First-principles data

| Compound | System | Method | Remark | Thermochemical threshold energy at 0 K [eV] |
|---|---|---|---|---|
| electron-impact cracking of ZnF(OH) gas to Zn(OH)⁺ + F + 2e⁻ | - | CCSD(T)//ωB97X-D3(BJ) | not checked against measurements | 13.98 |
| reaction CH₃CHF₂(g) + e⁻ → CHF₂CH₂⁻(g, weakly bound fragment complex) + H(g) | parent molecule: 1,1-difluoroethane | CCSD(T)//ωB97X-D3(BJ) | not checked against measurements | 2.51 |
| the gas-phase dissociative electron attachment e⁻ + Zn(OiPr) → Zn + OiPr⁻ | - | CCSD(T)//ωB97X-D3(BJ) | not checked against measurements | -0.39 |
| gas-phase dissociative ionization e⁻ + c-C3F6 → C3F5⁺ (SMILES F[C]1C(F)(F)C1(F)F) (rearranged) + F + 2 e⁻ | parent molecule: hexafluorocyclopropane | r2SCAN-D4//ωB97X-D3(BJ) | - | 11.29 |
| dissociative electron attachment to gas-phase Rh(PF₃)₃ producing Rh(PF₃)₂⁻ and PF₃ | - | r2SCAN-D4//ωB97X-D3(BJ) | not checked against measurements | -1.01 |
| gas-phase dissociative electron attachment e⁻ + cod → C8H11⁻ (SMILES [CH]1/C=C\CC/C=C\C1) + H | parent molecule: 1,5-cyclooctadiene | B2GP-PLYP-D3(BJ)//ωB97X-D3(BJ) | not checked against measurements | 2.97 |
| gas-phase ion-pair formation e⁻ + SeMeBr → SeMe⁺ + Br⁻ + e⁻ | - | PBE0-D3(BJ)//ωB97X-D3(BJ) | not checked against measurements | 7.78 |
| gas-phase ion-pair formation e⁻ + AsH2Ph → AsH2⁻ + Ph⁺ + e⁻ | - | B2GP-PLYP-D3(BJ)//ωB97X-D3(BJ) | not checked against measurements | 10.19 |
| gas-phase dissociative electron attachment e⁻ + SnEt2Cl → SnEtCl⁻ + C2H5 | - | r2SCAN-D4//ωB97X-D3(BJ) | not checked against measurements | -0.16 |
| the gas-phase ion-pair formation e⁻ + MoCl3(NCMe)2 → MoCl3(NCMe)⁻ + MeCN⁺ + e⁻ | NCMe: acetonitrile | B2GP-PLYP-D3(BJ)//ωB97X-D3(BJ) | not checked against measurements | 11.00 |
| electron-impact cracking of SnBr₂I gas to SnBrI⁺ + Br + 2e⁻ | - | r2SCAN-D4//ωB97X-D3(BJ) | not checked against measurements | 10.68 |
| gas-phase dissociative electron attachment e⁻ + TaCl3(NMe2) → TaCl2(NMe2)⁻ + Cl | - | r2SCAN-D4//ωB97X-D3(BJ) | not checked against measurements; a ground state's spin is unsure | 3.92 |
| gas-phase ion-pair formation e⁻ + RhCp(CO)(PF3) → RhCp(CO)⁺ + PF3⁻ + e⁻ | - | B2GP-PLYP-D3(BJ)//ωB97X-D3(BJ) | not checked against measurements | 9.87 |
| gas-phase dissociative ionization e⁻ + Hacac → CH3C(O)CHC(CH2)OH + H⁺ + 2 e⁻ | parent molecule: acetylacetone (enol) | CCSD(T)//ωB97X-D3(BJ) | - | 17.50 |
| the gas-phase dissociative ionization e⁻ + MeCHO → CH2CHO⁺ (rearranged) + H + 2 e⁻ | parent molecule: acetaldehyde | CCSD(T)//ωB97X-D3(BJ) | - | 13.13 |
| the gas-phase ion-pair formation e⁻ + YCl2(OEt) → YCl(OEt)⁺ + Cl⁻ + e⁻ | - | CCSD(T)//ωB97X-D3(BJ) | not checked against measurements | 7.74 |
| gas-phase dissociative electron attachment e⁻ + Si(OH)(OEt)2 → Si(OEt)2 + OH⁻ | - | B2GP-PLYP-D3(BJ)//ωB97X-D3(BJ) | not checked against measurements | 1.64 |
| electron-impact cracking of RhF₂Cl gas to RhF₂⁺ + Cl + 2e⁻ | - | B2GP-PLYP-D3(BJ)//ωB97X-D3(BJ) | not checked against measurements | 12.74 |
| dissociative electron capture by gaseous SiHClBr₂ to give SiHBr₂⁻ and atomic chlorine | - | ωB97M-V//ωB97X-D3(BJ) | not checked against measurements | 2.03 |
| gas-phase dissociative ionization e⁻ + Pt(MeCp)Me → Pt(MeCp) + CH3⁺ + 2 e⁻ | - | PBE0-D3(BJ)//ωB97X-D3(BJ) | not checked against measurements; a ground state's spin is unsure | 12.74 |
| gas-phase dissociative electron attachment e⁻ + BuPO3H2 → CH3CH2CH2CH2PO2OH + H⁻ | parent molecule: butylphosphonic acid | ωB97M-V//ωB97X-D3(BJ) | not checked against measurements | 4.09 |
| the gas-phase dissociative ionization e⁻ + RhCp(NMe3) → RhCp⁺ + NMe3 + 2 e⁻ | - | PBE0-D3(BJ)//ωB97X-D3(BJ) | not checked against measurements | 7.67 |
| Cl⁺ fragment ion production via e⁻ + LuCl₃ → LuCl₂ + Cl⁺ + 2e⁻ in the gas phase | - | ωB97M-V//ωB97X-D3(BJ) | not checked against measurements | 18.21 |
| gas-phase ion-pair formation e⁻ + InH2(tBu) → InH2⁻ + tBu⁺ + e⁻ | - | PBE0-D3(BJ)//ωB97X-D3(BJ) | not checked against measurements | 7.46 |